DFT results

- B8P6SbAs (Amm2): RPA@r²SCAN mixing enthalpy with respect to I-42m B4P3As and I-42m B4P3Sb 6.065 meV per atom